formula & space group & method & result \\
\hline
RbKTeSe₄ & No. 8 & r2SCAN+rVV10 & electron effective mass at 20° from [101] 0.18 m0; electron effective mass at 21° from [101̄] 2.3 m0; electron effective mass along the b axis 3.5 m0 \\
C17H15BrN2O3 & P-1 & r2SCAN+rVV10 & electron effective mass at 15° from [11̄0] 4.5 m0; electron effective mass at 8° from [101̄] 11 m0 \\
CsNaBi & No. 2 & r2SCAN+rVV10 & electron effective mass at 15° from [110] 0.18 m0; electron effective mass at 6° from [11̄1] 0.23 m0; electron effective mass at 9° from [11̄1̄] 0.31 m0 \\
C₁₈H₁₄O & No. 2 & r2SCAN+rVV10 & electron effective mass m* along a direction tilted 8° from the reciprocal axis b* 7.1 m0; electron effective mass m_e* at 11° from c 10 m0; CB effective mass m_e* at 11° from the a* direction 17 m0 \\
La₃AsO₇ & No. 63 & r2SCAN meta-GGA & electron effective mass along the b axis 0.68 m0; effective electron mass in the a direction 0.85 m0; electron effective mass along the c axis 0.89 m0 \\
Cu₃TiO₄ & No. 14 & r2SCAN+U & electron effective mass m_e* at 10° from c 3.7 m0; electron effective mass along the b axis 8.8 m0; CB effective mass m_e* at 10° from the a* direction 31 m0 \\
Cs₂PdAt₂Cl₄ & No. 139 & r2SCAN+rVV10 & in-plane (ab) electron effective mass 2.5 m0; electron effective mass along the c axis 0.083 m0 \\
SrFeN₃ & No. 63 & r2SCAN meta-GGA & effective electron mass in the a direction 0.57 m0; electron effective mass along the c axis 2.0 m0; electron effective mass along the b axis 5.9 m0 \\